Computed values

We ran r2SCAN+rVV10 with HSE06 band edges on the rhombohedral Sr2NI (10-14)/orthorhombic Ag2SiO3 (011) heterointerface and found that its valence band offset Ev(Sr2NI) − Ev(Ag2SiO3) is 1.04 eV and its conduction band offset Ec(Sr2NI) − Ec(Ag2SiO3) is 1.82 eV.
We ran r2SCAN+rVV10 on Cu(001) on YOF(0001) (rhombohedral oxyfluoride structure) and found that its interfacial separation is 2.36 Å.